Computed values

Compound & Symmetry & Theory & ΔHf [eV atom⁻¹] \\
\hline
Ni7Fe10O24 & C2/m & r2SCAN+U & -1.43 \\